Calculations on an In atom (bonded to 6 O; 3.65 Å from the defect) at an O vacancy (charge 0; the missing O was bonded to 2 Ga and 1 Zn; nearest metals Ga at 1.3 Å, Zn at 1.9 Å, Ga at 2.5 Å, Ga at 3.1 Å and Zn at 3.4 Å) in am-InGaZnO₄ with r2SCAN meta-GGA (remark: such values missed their lab check, which had only other elements; a learned potential made the glass) yield a QCC C_Q for In-115 of 238 MHz and an asymmetry parameter η of the electric field gradient tensor of 0.61.